Simulation summary

MACE-MPA-0 (machine-learned potential) run on ordered Mg0.125Cd0.125Zn0.75O (Cm), +1% biaxial strain in the (001) plane finished: average volume per atom = 13.0 Å³ per atom
DFT-PBEsol run on Ru2PtCoAl (I4mm) finished: average volume per atom = 13.2 Å³ per atom
PBE+U run on EuCuAlF6 (P-31c) finished: average volume per atom = 14.6 Å³ per atom
DFT-PBE run on ordered Sc0.5Ga0.25Al0.25N (R3m), at 9 GPa finished: average volume per atom = 9.9 Å³ per atom